Formula	Symmetry	System	Functional	Remark	Hole mass (harmonic mean over directions) [m_e]	observed
C24H20Si	P-42_1c	-	r2SCAN+D3(BJ)-ATM	-	2.738	-
TiSnPtS6	R3	-	TASK	-	1.227	-
carbon dioxide phase I	-	-	r2SCAN+D3(BJ)	doubtful	4.491	-
YInPbCl6	P312	-	r2SCAN	-	1.922	-
AlSn2NbO6	Amm2	-	mBJ	-	0.620	-
Sn3Bi6Te11Se	Cm	-	r2SCAN+rVV10	-	0.187	-
Cd3Be5Te8	R3m	-	r2SCAN	-	0.412	-
rock salt zinc(II) oxide	Fm-3m	-0.5% uniaxial strain along [111]	HSEsol	doubtful	0.730	unstrained ZnO (P63mc): hole mass 0.59 m_e (overall value)